Simulation summary

Formula; Space group; System; Method; Remark; Result
CuZr; Cmcm; -; LAK; doubtful: it includes the strain energy of another functional's geometry; E − E(CsCl-type) -41.38 meV per atom
Sn4Mn2O9F2; C2/m; -; PBE+U; -; "cell length a 15.89 angstrom; b 3.877 angstrom; unit-cell parameter c 10.46 angstrom; conventional-cell β 130.8 °"
alpha-germanium monotelluride; R3m; (0001) biaxial strain, ε = +3%; DFT-PBEsol; -; calculated minimum direct band gap 0.468 eV
LiCaSb; P4/nmm; +3% biaxial strain in the (001) plane; PET-OMat-S+D3(BJ) (machine-learned potential); -; cell volume per atom 24.4 Å^3/atom